Calculated properties

At the PBEsol level, the band of the antisymmetric Si-N stretch of NH bonded to two Si (mixed with the bend of NH bonded to two Si; motion of the slab's own bonds; 9 modes per cell) on β-Si3N4(0001) with 6.0 Cl and 6.0 NH per nm² (1.5 nm² cell) (remark: such values missed their lab check in r2SCAN+rVV10) shows a mean harmonic wavenumber weighted by IR intensity of 942 cm-1.

At the HSE06 level, a silicon–oxygen divacancy (VSi–VO) in sinoite (disilicon dinitride oxide) (charge -1, spin 1/2, about C1 symmetry, nucleus: N with 2 Si at 1.63 Å, 3.05 Å from the atom with the most spin) shows a ¹⁴N A-tensor eigenvalue of smallest magnitude of 8.55 MHz, a nitrogen-14 hyperfine interaction tensor eigenvalue with the middle absolute value of 8.63 MHz, an A(¹⁴N) principal value (largest in magnitude) of 14.6 MHz and a core polarisation term of the ¹⁴N isotropic HFCC of -1.70 MHz.

At the r²SCAN ΔSCF on r²SCAN+rVV10 geometries level, a Mo atom (in ClMoO2; bonded to 2 O and Cl, and to Si of the surface) of the adsorbed product of the step Si-H* + MoO2Cl2 → Si-MoO2Cl* + HCl on H-terminated Si(110) (one H per top-layer Si atom) (coverage 0.80 per nm²) (remark: not checked against measurements; the product may have lower forms; less sure for a transition metal in a compound) shows a ΔE_initial(Mo 3d5/2) relative to Mo bonded to 2 O and 2 Cl in MoO2Cl2(g) of -1.24 eV.

At the rev-vdW-DF2//r²SCAN+rVV10 level, the reaction [C4H9O3P]H* + HfCl4 → [C4H9O3P]HfCl3* + HCl at a full inhibitor layer of butylphosphonic acid (bound by BuPO3H2 + OH* → PC4H10O3* + H2O; 4.7 per nm²), less one molecule per cell, on amorphous Ta2O5 with 4.7 OH per nm² (1.27 nm² cell) (remark: not checked against measurements; from a constrained structure, not a true saddle; one patch of a glass that a learned potential made; the products lie above the transition state; the reference layer relaxed to a lower form; the slab has a lower form) shows an E_TS relative to the separated reactants of -0.85 eV.

At the r²SCAN+rVV10 level, a surface O atom (bonded to Si, and to C of the adsorbate; 0.2 Å below the adsorbate-free surface's top heavy atom) beside reacted acetone (inserted into a surface Si-O bond) on amorphous SiO2 after drying, with 1.4 free OH/nm² and exposed, strained Si centers (coverage 0.69 per nm²) (remark: one small patch, and a learned potential made the glass; the surface is metastable, as it has a lower form; other products may be lower) shows a d(O–Si) of 1.61 angstrom and a length of the O-C bond to the adsorbed species of 1.42 angstrom.

At the harmonic transition-state theory on optB88-vdW//rev-vdW-DF2 level, the dissociation of adsorbed BH2OH into adsorbed BHOH and H on Ru(0001) (remark: the same calculation in rev-vdW-DF2 missed its lab check on barriers; a bond is so stretched that an adsorbate may be little more than its pieces) shows a log10(k_rev/s⁻¹) at 300 °C, per site at unit coverages of 9.6.

According to r²SCAN with spin–orbit coupling, Ni2Ta9S6 [P-62m] (r2SCAN structure) has a v_F (Fermi-surface average) of 1.97 ×10⁵ m/s.

According to rev-vdW-DF2, Ru(EtCp)2 adsorbed on bare NiSi(010), in the setting Pnma, whose b is the shortest axis (coverage 0.44 per nm², intact) (remark: the thin slab distorts; the surface is metastable, as it has a lower form) has a shortest C(adsorbate)-Si(surface) bond length of 2.25 angstrom.

According to PBEsol (partly with r²SCAN force constants) + T-matrix and Boltzmann transport, a zirconium atom occupying a gallium lattice site (ZrGa) in zinc-blende gallium arsenide [#216] (charge +1, no free-carrier scattering, 1e20 defects/cm³) (remark: the same calculation in r2SCAN missed its lab check on dopants that give free carriers; the defect's scattering is probably a little low; from a small supercell, whose images affect the defect strongly) has a κ_L (300 K, defect IFC perturbation only) of 19.6 W m-1 K-1.

At the r2SCAN level, Br on O's site in alpha-Al2O3 [R-3c] (net spin 1 μB at charge +4 and 2 μB at charge +3, in a metastable form at charge +3) (remark: it has rearranged away from the named sites; one charge is never the lowest (negative U); the spin is unsure; an unsure charge correction; this method missed its lab check) shows a transition level (3+/4+) above E_v of 0.47 eV and a transition level (3+/4+) below E_c of 6.68 eV.

According to r²SCAN+rVV10 on rescaled PBEsol geometries, a large two-dimensional adatom island on the (110) face of molybdenum [#229] (unreconstructed, Wulff shape at 0 K from the step along [1-11], the step along [001] and the step along [1-10]) (remark: this method missed its lab check) has a maximum-to-minimum width ratio of the island of 1.33, a relative contribution of step edges parallel to [1-11] to the island perimeter of 73 %, a relative contribution of step edges parallel to [001] to the island perimeter of 17 % and a relative contribution of step edges parallel to [1-10] to the island perimeter of 10 %.

At the LAK on r²SCAN geometries level, GaN (space group P63mc) doped with 2.7×10²¹ cm⁻³ O (6.25% of the N sublattice) (periodic array of neutral dopants, at the undoped r2SCAN lattice, no spin-orbit coupling) (remark: not checked against measurements; the Fermi level is uncertain) shows an ε_F − ε_c of 1.797 eV.

According to HSE06, V_O defect in a stack of a-HfO2 sandwiched between W(110) electrodes (1.3 Å from the electrode's outer plane at interface 2, at a site bonded to 1 Hf + 3 W, 8.8×10¹³ per cm²) (remark: one site in one model; not checked against measurements) has a defect formation energy for electrons exchanged with the electrode Fermi level, with respect to O2 molecules of 4.08 eV, an O scavenging energy with the electrode interior taking up this site's O interstitially (negative = energy gain) of 4.60 eV and a reaction energy for moving this site's oxygen atom to the nearer interface (negative = exothermic) of -0.57 eV.

According to r²SCAN with spin–orbit coupling, tungsten diphosphide [#36] (r2SCAN structure, axes a < c < b) has a ρλ along the a axis at constant λ of 38.6 ×10⁻¹⁶ Ω m², a ρ₀λ product along b (constant mean free path approximation) of 73.8 ×10⁻¹⁶ Ω m², a c-axis ρ₀λ figure of merit in the constant-mean-free-path approximation of 30.9 ×10⁻¹⁶ Ω m² and a ρλ (constant λ, from direction-averaged σ) of 41.8 ×10⁻¹⁶ Ω m².

At the PBEsol + Boltzmann transport with a constant mean free path level, RhB [P63/mmc] (r2SCAN structure) (remark: the same calculation in r2SCAN missed its lab check) shows an apparent carrier conc. n_Hall at 295 K (from magnitude of avg. R_H) of 5.76 ×10²² cm⁻³ and a μ_Hall/ℓ (T = 295 K, MFP ℓ in nm) of 0.604 cm²/(V s).

According to ωB97X-D3(BJ), gaseous GeH3(CF3) (name: (trifluoromethyl)germane) has a net atomic charge of germanium in the Hirshfeld scheme of 0.30 e, a Hirshfeld (stockholder) charge of each H atom of -0.04 e and a net Hirshfeld charge on the CF3 ligand of -0.17 e.

At the harmonic transition-state theory on optB88-vdW//rev-vdW-DF2 level, the reaction AlH(CH3)2* → Al(CH3)2* + H* on Al/Ni-terminated NiAl(110) precovered with 8.5 CO per nm² (0.94 nm² cell) (remark: the same calculation in rev-vdW-DF2 missed its lab check on clean surfaces' barriers; any barrier to entering the layer is left out) shows a log10 of the probability of reaction per impinging gas molecule at 300 °C, provided the layer does not block it of -0.5.

According to PBE0-D3(BJ)/SMD//B3LYP-D4, the aqueous cleavage of the Ga-O bond of Ga(OH)2(H2O)-OSi(OH)3 (a cluster model of a silicate of Ga) by water (3 further explicit waters, in pure water, hydrolysis) (remark: this method missed its lab check; includes the metal's uptake of water; the metal may hold too few waters; forms with a further bridge, which can be much lower, were left out) has a free energy of the pre-reaction complex with respect to the isolated reactants at 25 °C of -24.2 kJ mol⁻¹ and a ΔG of the product complex vs. separated reactants (25 °C) of -6.3 kJ mol⁻¹.

According to r2SCAN, a Ga atom (bonded to 5 O; 2.27 Å from the defect) at interstitial H (charge +1; as a hydroxyl; nearest metals Ga at 2.3 Å, Ga at 2.4 Å, Ga at 2.5 Å, In at 3.1 Å and In at 3.2 Å) in amorphous In-Ga oxide (In:Ga = 1:5) (remark: not checked against measurements; a learned potential made the glass; without the cell's charged background, about 0.2 eV higher per unit of positive charge; with the core hole its sign may differ) has an initial-state Ga 1s core-level binding energy shift relative to the Ga average in the defect-free film of 0.30 eV and an initial-state gallium 1s core-electron binding energy minus that of the same atom without the defect of 0.33 eV.

At the LAK on r²SCAN geometries level, an In atom (bonded to 5 O; to 6 O without the defect; 2.39 Å from the defect) at an O vacancy holding one H (charge +1; as H on metal; the missing O was bonded to 3 In and 1 Zn; nearest metals Zn at 1.8 Å, In at 2.2 Å, In at 2.4 Å, In at 2.6 Å and In at 3.2 Å) in amorphous 2:1:2 indium-gallium-zinc oxide (remark: such values missed their lab check, which had only other elements; a learned potential made the glass) shows a ¹¹⁵In NQCC (C_Q) of 283 MHz.

According to r2SCAN, F-43m InAs containing 6.6×10²⁰ cm⁻³ of Zn_In defects (3.7% of In sites) (periodic array of neutral dopants, at the undoped r2SCAN+rVV10 lattice, no spin-orbit coupling) (remark: not checked against measurements) has a Fermi level position below the VBM in a rigid-band model of the undoped host with the same number of holes of 0.203 eV and a rigid-band density of states at the Fermi level of the undoped host at the same hole concentration of 5e+21 per eV per cm³.

At the RPBE//rev-vdW-DF2 level, CH3CHCHC(ads) → CH2CHCHC(ads) + H(ads) on Si-terminated CoSi2(111) (remark: not checked against measurements) shows a reaction energy with each species adsorbed separately of 0.36 eV.

At the r²SCAN + a Boltzmann size-effect model level, C15 Al2Y ((110) top surface, current in that plane and perpendicular to [1-10], single crystal with fully diffuse surfaces) (remark: not checked against measurements; its bulk resistivity comes from a calculation that missed its lab check) shows a square-wire resistivity at 295 K and 5 nm linewidth of 65.2 μΩ cm, a square-wire resistivity at 295 K and 10 nm linewidth of 47.1 μΩ cm and a square-wire resistivity at 295 K and 20 nm linewidth of 37.5 μΩ cm.

At the rev-vdW-DF2 level, the reaction Ni(CH2CHCH2)Cp(g) + Si2H6(g) → NiSi2(s) + 4 C2H2(g) + 4 H2(g) (remark: this method missed its lab check, putting depositions too far uphill) shows a reaction energy from total electronic energies of 6.66 eV, a Gibbs reaction energy at 200 °C, all gases at 1 bar each of 2.17 eV, a Gibbs reaction energy at 300 °C, all gases at 1 bar each of 1.36 eV and a Gibbs reaction energy at 400 °C, all gases at 1 bar each of 0.54 eV.